First-principles data

compound	space group	functional	result
Sc₄Pt₂CuAu	R3̄m, #166	r2SCAN	heat of formation -1.0 eV/atom
LiTh₂Ir₄Si₃	P4̄m2, #115	r2SCAN	number of 6d electrons per thorium atom in filled states 2.7; thorium 6d band centre (filled states only, Fermi level at zero) -3.19 eV; number of 5f electrons per thorium atom in filled states 0.6; thorium 5f band centre (filled states only, Fermi level at zero) -2.24 eV; number of 5d electrons per iridium atom in filled states 8.1; iridium 5d band centre (filled states only, Fermi level at zero) -3.32 eV
SrCu₃Al₂	Cmcm, #63	r2SCAN	L* (CIELAB colour) 80; a* 0.00; b* (CIELAB color) 6; C* (CIELAB color) 6
Tl₂TaCl₆	C2/m, #12	r2SCAN+rVV10	electron effective mass m* 2.70 m₀
Tl₂MnF₅·H₂O	Cmcm, #63	r2SCAN + spin-orbit coupling	local orbital moment on Mn for spin quantisation along the c axis -0.026 μB; Mn orbital magnetic moment (spin quantization axis along b) -0.006 μB
Ba₄CaTi₅O₁₅	P4/mmm, #123	r2SCAN	nearest-neighbour bond length d(Ti–O) 1.88 Å; nearest-neighbour bond length d(Ca–O) 2.70 Å; nearest-neighbour bond length d(Ba–O) 2.81 Å
Ti₁₀NiSb₅	I422, #97	r2SCAN	Fermi-level density of states 0.69 per eV per atom
Ba₆SnGe₂	Immm, #71	r2SCAN shifted to the HSE06 gap	long-wavelength refractive index 4.17; electronic dielectric constant 17.4; refractive index at 589 nm 3.45; long-wavelength Δn 0.042; birefringence (λ = 589 nm) 0.575; direct absorption edge (α = 1 μm⁻¹) 0.72 eV
Y₂Ir₃PtSi₄	P4̄m2, #115	r2SCAN	⟨q_Bader⟩(Y) 1.81 e; ⟨q_Bader⟩(Ir) -2.18 e; ⟨q_Bader⟩(Pt) -1.30 e; ⟨q_Bader⟩(Si) 1.05 e
Na₂NiV₂O₄F₆·2H₂O	P2₁/c, #14	r2SCAN+U	number of 3d electrons per nickel atom in filled states 8.1; Ni 3d-band center vs. VBM (occupied states) -2.19 eV; number of 3d electrons per vanadium atom in filled states 2.8; V 3d-band center vs. VBM (occupied states) -3.61 eV; number of 2p electrons per oxygen atom in filled states 4.8; O 2p-band center vs. VBM (occupied states) -2.93 eV
BaCuPdF₆	C2, #5	r2SCAN	electron effective mass for density of states calculations 13 m₀; effective density of states at the conduction band edge at 300 K 1.2e+21 cm^-3; energy distance to the next-lowest conduction band with the same spin orientation 2.50 eV; energy distance to the bottom of the conduction band of opposite spin 0.50 eV; m_h* (DOS) 25 m₀; effective density of states at the valence band edge at 300 K 3.1e+21 cm^-3
Mo₃Te₄	R3̄, #148	r2SCAN	Fermi-level density of states 0.31 per eV per atom
TaTe₄I	P1̄, #2	r2SCAN+rVV10	energy above the convex hull 0.0 meV atom⁻¹; cohesive energy per atom 3.62 eV/atom; mass density 6.93 g cm⁻³; energy of formation including the spin-orbit interaction -0.310 eV/atom
Y₂Ni₁₅Ga₂	R3̄m, #166	r2SCAN	maximum ρλ over the transport axes 17.6 ×10⁻¹⁶ Ω m²; current spin polarization 50 %
Ti₂Ta₂In	I4/mmm, #139	r2SCAN	volume 18 Å³ per atom
PbCu2(SeO3)3	P-1	r2SCAN shifted to the HSE06 gap	refractive index at 589 nm nearly normal to the ac plane 1.96; refractive index at 589 nm in a direction 31° from the a axis 2.04; index of refraction at 589 nm for light polarized 15° from the c-axis 2.08